Relaxed structures from a DFT study of As on Al's site at the Al core of the perfect 60° dislocation in AlAs (F-43m)

They can include metastable forms and reference structures, such as a clean host or a free molecule. Learned potentials proposed many of the starting structures, and made any amorphous part.

The defect in the dipole's cell (Al287As289, charge -1, net moment 1 μB), relaxed in r2SCAN:
576
Lattice="18.933 -19.7561 -0.9002 22.6942 19.7561 0.4501 0 0 16.0645" pbc="T T T"
As 24.79 -0.437 -0.243
As 23.025 -3.707 -0.015
Al 18.333 -2.875 -0.026
Al 25.334 -2.86 -0.019
As 20.884 -6.992 0.146
Al 23.193 -6.168 0.118
As 16.092 -3.749 0.068
As 30.376 -3.414 0.132
As 20.659 -16.87 0.204
Al 23.034 -16.035 0.202
As 23.202 -13.564 0.227
Al 25.563 -12.768 0.239
As 25.621 -10.273 0.211
Al 20.938 -9.454 0.21
Al 27.965 -9.431 0.246
As 27.977 -6.908 0.174
Al 16.266 -6.193 0.217
Al 30.318 -5.982 0.231
Al 16.127 -16.059 0.26
As 16.282 -13.603 0.325
Al 18.586 -12.751 0.26
As 18.631 -10.292 0.262
Al 14.064 -9.496 0.387
As 14.008 -7.067 0.395
Al 11.625 -3.014 0.424
Al 32.927 -2.777 0.399
As 11.12 -0.633 0.353
As 11.776 -10.311 0.516
As 33.651 -0.395 0.548
Al 9.46 -6.381 0.626
As 40.477 -0.436 0.588
Al 36.013 0.414 0.595
As 7.14 -7.064 0.738
As 9.451 -3.996 0.753
As 36.517 2.842 0.771
Al 5.168 -2.838 0.887
Al 32.191 3.958 0.93
Al 34.479 7.032 0.898
Al 1.219 0.449 1.042
As 32.153 6.355 1.011
As 5.753 -0.424 1.078
Al 8.192 0.34 1.079
As 30.309 0.912 1.104
As 8.856 2.76 1.13
Al 29.841 10.278 1.123
Al 11.36 3.464 1.248
As 11.331 6.013 1.229
As 13.673 9.457 1.237
As 27.536 9.512 1.243
As 29.878 3.282 1.271
As 25.321 6.188 1.338
Al 13.663 6.936 1.298
Al 27.572 7.087 1.255
As 20.681 9.446 1.336
Al 16.022 10.276 1.303
Al 22.987 10.291 1.316
As 16.09 12.762 1.29
As 23.047 12.751 1.332
Al 18.45 13.568 1.339
Al 25.35 13.62 1.296
As 16.25 2.842 1.433
Al 25.47 3.741 1.412
As 18.41 6.15 1.376
Al 20.72 6.983 1.377
As 18.658 16.033 1.386
As 25.538 16.072 1.368
Al 21.033 16.885 1.403
As 14.416 -0.528 1.525
As 23.224 2.861 1.499
Al 18.562 3.684 1.471
Al 16.66 0.389 1.633
As 21.363 -0.437 1.733
Al 23.628 0.423 1.738
As 28.292 -0.291 1.769
As 19.521 -3.714 2.004
As 26.645 -3.602 2.035
Al 21.803 -2.876 1.966
As 24.417 -6.957 2.14
Al 19.704 -6.171 2.146
Al 14.917 -2.917 2.056
Al 29.007 -2.722 2.077
Al 19.544 -16.034 2.221
Al 22.052 -12.736 2.235
As 22.111 -10.265 2.22
Al 24.443 -9.44 2.21
As 17.422 -7.018 2.225
Al 26.747 -6.101 2.159
As 17.212 -16.904 2.257
As 19.722 -13.572 2.261
Al 15.17 -12.759 2.345
As 29.123 -10.321 2.269
Al 17.483 -9.469 2.275
As 31.483 -6.889 2.264
As 15.196 -10.317 2.38
Al 12.861 -6.272 2.42
Al 33.868 -6.142 2.393
As 12.739 -3.852 2.413
As 34.037 -3.665 2.428
Al 32.576 0.728 2.444
Al 10.627 -9.544 2.548
Al 36.471 -2.874 2.498
As 10.602 -7.14 2.609
As 37.04 -0.451 2.608
Al 39.409 0.418 2.61
Al 6.052 -6.213 2.768
Al 8.449 -3.105 2.799
Al 35.473 3.751 2.789
As 6.136 -3.778 2.871
As 33.157 3.044 2.927
As 35.567 6.184 2.887
As 2.305 -0.406 3.042
As 9.019 -0.732 3.103
Al 4.683 0.444 3.08
As 5.242 2.876 3.107
Al 7.676 3.631 3.134
Al 31.019 7.093 3.065
As 30.993 9.505 3.11
As 7.786 6.125 3.152
As 28.731 6.304 3.247
Al 10.16 6.907 3.218
Al 12.509 10.336 3.226
As 12.665 2.732 3.288
As 14.884 6.13 3.329
Al 24.171 7.008 3.349
As 17.194 9.443 3.32
As 24.123 9.462 3.318
Al 19.525 10.268 3.342
Al 26.403 10.334 3.253
As 19.595 12.735 3.345
As 26.438 12.77 3.289
Al 21.925 13.58 3.347
Al 13.135 0.266 3.435
As 26.591 2.923 3.45
Al 14.993 3.643 3.402
Al 28.775 3.885 3.377
As 21.887 6.16 3.392
Al 17.217 6.966 3.371
As 22.136 16.039 3.401
Al 24.472 16.92 3.39
As 19.771 2.859 3.502
Al 22.054 3.704 3.49
As 17.882 -0.442 3.686
Al 20.152 0.41 3.698
As 24.877 -0.412 3.767
Al 27.116 0.538 3.784
As 23.036 -3.695 4.001
Al 18.332 -2.875 3.989
Al 25.348 -2.848 4.015
Al 23.198 -6.16 4.134
As 16.09 -3.75 4.084
As 20.664 -16.87 4.218
Al 23.037 -16.035 4.217
As 23.202 -13.565 4.242
As 25.62 -10.275 4.227
Al 20.938 -9.452 4.226
As 20.888 -6.988 4.161
As 27.972 -6.913 4.19
Al 16.264 -6.195 4.233
Al 30.31 -5.988 4.244
As 30.354 -3.429 4.155
Al 16.105 -16.062 4.269
As 16.276 -13.604 4.339
Al 18.582 -12.752 4.274
Al 25.563 -12.769 4.253
As 18.631 -10.292 4.277
Al 27.963 -9.434 4.259
Al 14.061 -9.5 4.404
As 14.007 -7.07 4.411
Al 11.627 -3.013 4.441
Al 32.88 -2.755 4.408
As 11.122 -0.632 4.37
As 11.775 -10.321 4.533
As 33.431 -0.323 4.51
Al 9.461 -6.378 4.643
As 40.505 -0.444 4.596
Al 35.895 0.432 4.576
As 7.14 -7.058 4.753
As 9.453 -3.994 4.769
As 36.482 2.845 4.784
Al 5.168 -2.84 4.903
Al 34.472 7.019 4.924
Al 32.139 3.904 5.019
As 32.157 6.314 5.043
As 5.75 -0.425 5.093
Al 8.189 0.34 5.095
Al 1.235 0.448 5.055
As 8.855 2.76 5.146
Al 29.841 10.285 5.138
As 11.33 6.013 5.245
Al 27.566 7.112 5.248
As 27.532 9.53 5.245
As 29.917 3.053 5.319
Al 11.359 3.464 5.264
Al 13.662 6.936 5.315
As 13.673 9.456 5.254
Al 16.022 10.272 5.319
Al 22.99 10.291 5.332
As 16.094 12.756 5.305
As 23.048 12.751 5.348
Al 25.352 13.615 5.315
As 16.253 2.843 5.449
As 18.412 6.151 5.393
As 25.321 6.19 5.355
Al 20.723 6.983 5.396
As 20.682 9.446 5.353
Al 18.453 13.564 5.354
As 18.665 16.026 5.399
As 25.538 16.069 5.385
Al 21.039 16.881 5.416
As 14.418 -0.526 5.543
As 23.217 2.861 5.515
Al 18.564 3.684 5.487
Al 25.463 3.74 5.465
As 21.367 -0.437 5.735
Al 16.662 0.39 5.652
Al 23.636 0.422 5.733
As 28.283 -0.378 5.798
As 19.522 -3.713 6.018
Al 21.804 -2.875 5.981
As 26.623 -3.657 6.06
Al 14.918 -2.916 6.072
Al 28.968 -2.756 6.106
Al 19.539 -16.036 6.23
As 22.104 -10.273 6.235
Al 24.435 -9.453 6.226
As 17.424 -7.015 6.24
As 24.401 -6.977 6.157
Al 19.706 -6.169 6.162
Al 26.728 -6.132 6.18
As 17.205 -16.903 6.261
As 19.718 -13.575 6.274
Al 22.047 -12.741 6.25
As 29.124 -10.318 6.285
Al 17.487 -9.465 6.29
As 31.483 -6.882 6.28
Al 15.18 -12.751 6.364
As 15.201 -10.31 6.397
Al 12.864 -6.269 6.436
Al 33.868 -6.132 6.397
As 12.741 -3.85 6.43
As 34.042 -3.652 6.414
Al 36.475 -2.865 6.502
Al 30.18 0.911 6.513
Al 10.629 -9.539 6.563
As 10.604 -7.135 6.625
As 37.031 -0.441 6.554
Al 39.404 0.419 6.589
Al 32.695 0.649 6.689
Al 6.052 -6.215 6.786
Al 8.449 -3.105 6.815
Al 35.492 3.765 6.831
As 6.135 -3.78 6.888
As 35.582 6.196 6.911
As 33.208 3.035 6.983
As 9.017 -0.732 7.119
As 2.309 -0.406 7.059
Al 4.685 0.445 7.098
As 5.243 2.877 7.123
Al 31.016 7.105 7.072
As 30.996 9.516 7.123
Al 7.677 3.632 7.15
As 7.787 6.126 7.168
As 28.709 6.375 7.244
Al 10.161 6.909 7.234
Al 12.509 10.341 7.243
As 12.664 2.732 7.304
Al 28.778 3.972 7.276
As 14.884 6.13 7.345
As 17.195 9.442 7.336
As 24.125 9.464 7.336
Al 26.41 10.321 7.277
As 26.44 12.76 7.309
Al 14.992 3.642 7.418
As 21.893 6.159 7.41
Al 17.216 6.965 7.387
Al 24.177 7.011 7.367
Al 19.525 10.269 7.359
As 19.595 12.735 7.362
Al 21.924 13.58 7.363
As 22.136 16.039 7.418
Al 24.472 16.921 7.405
Al 13.133 0.265 7.451
As 19.772 2.859 7.521
As 26.628 2.887 7.452
Al 22.056 3.7 7.511
As 17.894 -0.439 7.703
Al 20.168 0.411 7.713
As 24.8 -0.432 7.785
Al 27.049 0.443 7.758
As 23.024 -3.708 8.018
Al 18.335 -2.873 8.005
Al 25.334 -2.859 8.026
As 16.093 -3.747 8.1
As 20.66 -16.87 8.23
Al 23.034 -16.036 8.231
As 25.621 -10.276 8.243
Al 20.937 -9.455 8.242
As 20.882 -6.993 8.178
As 27.977 -6.914 8.207
Al 16.267 -6.191 8.249
Al 23.191 -6.169 8.151
As 30.373 -3.411 8.172
Al 16.127 -16.058 8.291
As 23.201 -13.566 8.257
Al 18.587 -12.751 8.292
Al 25.562 -12.77 8.269
As 18.631 -10.292 8.293
Al 27.965 -9.434 8.277
Al 30.316 -5.974 8.263
As 16.285 -13.602 8.357
Al 14.067 -9.492 8.42
As 14.011 -7.064 8.427
Al 32.941 -2.764 8.428
As 11.12 -0.633 8.386
Al 11.626 -3.013 8.457
As 11.781 -10.306 8.55
As 33.73 -0.412 8.601
As 40.485 -0.435 8.598
Al 36.055 0.409 8.614
Al 9.461 -6.38 8.659
As 7.14 -7.062 8.771
As 9.452 -3.995 8.786
As 36.524 2.844 8.809
Al 5.167 -2.838 8.919
Al 34.479 7.037 8.939
Al 32.148 3.951 9.023
As 5.75 -0.424 9.111
Al 8.19 0.34 9.112
Al 1.223 0.449 9.064
As 32.164 6.354 9.054
As 8.855 2.76 9.162
Al 29.842 10.279 9.157
Al 30.328 0.859 9.324
As 29.868 3.243 9.286
Al 11.359 3.465 9.28
As 11.33 6.013 9.26
Al 13.663 6.937 9.33
Al 27.578 7.088 9.29
As 13.673 9.457 9.269
As 27.536 9.513 9.276
Al 16.021 10.277 9.332
Al 22.989 10.292 9.349
As 16.09 12.763 9.316
Al 25.351 13.618 9.328
Al 25.483 3.731 9.445
As 18.412 6.151 9.409
As 25.327 6.182 9.371
Al 20.722 6.983 9.409
As 20.682 9.447 9.369
As 23.047 12.752 9.365
Al 18.449 13.57 9.367
As 18.659 16.035 9.41
As 25.538 16.071 9.401
Al 21.035 16.887 9.43
As 16.251 2.843 9.465
As 23.23 2.859 9.532
Al 18.563 3.684 9.503
As 14.418 -0.527 9.557
Al 16.662 0.39 9.664
As 21.367 -0.437 9.766
As 28.274 -0.341 9.8
Al 23.637 0.419 9.769
As 19.52 -3.714 10.036
Al 21.802 -2.877 9.998
As 26.627 -3.649 10.069
Al 14.918 -2.916 10.088
Al 28.966 -2.72 10.104
Al 19.55 -16.034 10.25
Al 24.437 -9.452 10.242
As 24.404 -6.975 10.172
Al 19.704 -6.17 10.179
Al 26.731 -6.125 10.193
As 17.224 -16.903 10.284
As 19.723 -13.574 10.292
Al 22.051 -12.74 10.267
As 22.106 -10.271 10.252
As 29.123 -10.322 10.301
Al 17.486 -9.466 10.307
As 17.423 -7.015 10.257
As 31.482 -6.887 10.296
Al 15.178 -12.754 10.379
As 15.201 -10.312 10.413
Al 33.869 -6.147 10.421
As 12.74 -3.851 10.446
As 34.048 -3.677 10.45
Al 12.863 -6.27 10.452
Al 36.48 -2.871 10.525
Al 32.582 0.657 10.527
Al 10.627 -9.542 10.58
As 10.603 -7.137 10.642
As 37.099 -0.459 10.619
Al 39.442 0.417 10.631
Al 6.051 -6.212 10.8
Al 8.449 -3.104 10.831
Al 35.477 3.757 10.832
As 6.135 -3.777 10.904
As 35.581 6.191 10.921
As 33.195 3.015 10.97
As 9.018 -0.731 11.136
As 2.298 -0.404 11.073
Al 4.678 0.445 11.112
As 5.24 2.876 11.139
Al 31.016 7.096 11.093
As 30.993 9.509 11.144
Al 7.675 3.631 11.166
As 7.785 6.124 11.184
As 12.664 2.732 11.32
As 28.726 6.314 11.291
Al 10.16 6.907 11.25
Al 12.508 10.339 11.258
Al 26.405 10.332 11.288
As 26.438 12.768 11.324
Al 14.992 3.643 11.434
Al 28.792 3.891 11.358
As 14.884 6.131 11.361
As 21.889 6.16 11.424
Al 17.216 6.968 11.402
Al 24.175 7.006 11.378
As 17.193 9.446 11.351
As 24.124 9.461 11.351
Al 19.524 10.271 11.374
As 19.593 12.739 11.376
Al 21.923 13.584 11.378
As 22.133 16.044 11.433
Al 24.47 16.922 11.421
Al 13.135 0.266 11.466
As 19.772 2.859 11.535
As 26.609 2.909 11.477
Al 22.056 3.702 11.519
As 17.883 -0.442 11.719
Al 20.154 0.41 11.729
As 24.868 -0.418 11.812
Al 27.118 0.507 11.775
As 23.03 -3.701 12.033
Al 18.332 -2.875 12.021
Al 25.342 -2.856 12.036
As 16.09 -3.75 12.116
As 20.885 -6.99 12.194
As 27.975 -6.916 12.221
Al 23.195 -6.165 12.165
As 30.36 -3.416 12.179
As 20.665 -16.87 12.252
Al 16.124 -16.06 12.302
Al 23.037 -16.035 12.25
As 23.203 -13.565 12.275
Al 18.587 -12.751 12.307
Al 25.563 -12.77 12.286
As 18.633 -10.292 12.31
As 25.621 -10.277 12.259
Al 20.939 -9.454 12.258
Al 27.964 -9.435 12.292
Al 16.264 -6.194 12.265
Al 30.311 -5.974 12.274
As 16.284 -13.603 12.371
Al 14.062 -9.499 12.435
As 14.007 -7.07 12.443
Al 32.912 -2.761 12.436
As 11.121 -0.631 12.402
Al 11.627 -3.012 12.473
As 33.62 -0.379 12.505
As 11.775 -10.32 12.565
As 40.503 -0.44 12.64
Al 35.988 0.417 12.599
Al 9.461 -6.378 12.674
As 7.14 -7.056 12.786
As 9.453 -3.993 12.802
As 36.514 2.844 12.813
Al 5.166 -2.839 12.936
Al 34.472 7.019 12.95
Al 32.151 3.895 13.021
As 5.745 -0.423 13.126
Al 8.185 0.34 13.127
Al 1.233 0.449 13.092
As 32.159 6.308 13.068
As 8.853 2.76 13.179
Al 29.839 10.288 13.168
As 29.917 3.048 13.339
Al 11.358 3.464 13.296
As 11.329 6.013 13.277
Al 13.662 6.936 13.347
Al 27.565 7.111 13.283
As 13.672 9.457 13.286
As 27.531 9.53 13.285
As 16.092 12.756 13.339
Al 25.351 13.617 13.347
As 18.411 6.152 13.425
As 25.321 6.187 13.387
Al 20.722 6.984 13.425
As 20.681 9.448 13.384
Al 16.022 10.273 13.352
Al 22.989 10.292 13.363
As 23.046 12.753 13.38
Al 18.451 13.565 13.387
As 18.664 16.028 13.432
As 25.536 16.071 13.418
As 16.252 2.843 13.481
As 23.217 2.861 13.546
Al 18.564 3.685 13.518
Al 25.465 3.736 13.472
Al 21.038 16.885 13.45
As 14.417 -0.527 13.575
Al 16.661 0.39 13.683
As 21.361 -0.439 13.771
Al 23.627 0.421 13.76
As 28.294 -0.368 13.851
Al 21.802 -2.877 14.011
As 19.52 -3.714 14.051
As 26.625 -3.656 14.085
Al 14.918 -2.916 14.105
Al 28.971 -2.751 14.127
As 24.402 -6.977 14.188
Al 19.705 -6.17 14.194
Al 26.73 -6.13 14.206
As 17.212 -16.904 14.3
Al 19.543 -16.036 14.266
As 19.72 -13.575 14.309
Al 22.049 -12.741 14.283
As 22.105 -10.273 14.268
As 29.124 -10.318 14.319
Al 17.487 -9.465 14.323
Al 24.436 -9.453 14.258
As 17.423 -7.015 14.273
As 31.483 -6.882 14.31
Al 15.183 -12.751 14.393
As 15.201 -10.311 14.429
Al 33.869 -6.137 14.436
Al 30.291 0.848 14.415
Al 12.863 -6.27 14.468
As 12.741 -3.851 14.462
As 34.044 -3.659 14.457
Al 36.477 -2.87 14.539
Al 10.628 -9.54 14.592
As 37.037 -0.446 14.622
Al 39.407 0.418 14.643
Al 32.753 0.604 14.568
As 10.604 -7.136 14.657
Al 6.051 -6.214 14.818
Al 8.448 -3.106 14.847
Al 35.504 3.765 14.847
As 6.134 -3.779 14.92
As 35.585 6.196 14.937
As 33.228 3.005 14.98
As 2.304 -0.404 15.098
Al 4.682 0.445 15.133
Al 31.015 7.107 15.085
As 9.017 -0.732 15.15
As 5.242 2.877 15.158
Al 7.676 3.632 15.184
As 7.786 6.126 15.202
As 30.993 9.516 15.152
As 12.664 2.732 15.336
Al 28.769 3.958 15.27
As 28.713 6.362 15.286
Al 10.16 6.909 15.267
Al 12.509 10.342 15.275
Al 26.408 10.324 15.31
As 26.439 12.763 15.342
Al 14.992 3.642 15.45
As 14.883 6.13 15.376
As 21.889 6.159 15.441
Al 17.216 6.966 15.419
Al 24.173 7.012 15.394
As 17.194 9.443 15.37
As 24.123 9.464 15.367
Al 19.524 10.27 15.391
As 19.594 12.737 15.395
Al 21.923 13.581 15.396
Al 24.47 16.923 15.439
Al 13.133 0.265 15.483
As 26.617 2.897 15.483
Al 22.053 3.701 15.538
As 22.133 16.041 15.453
As 19.77 2.859 15.552
As 17.89 -0.441 15.736
Al 20.162 0.412 15.746
Al 27.019 0.463 15.762
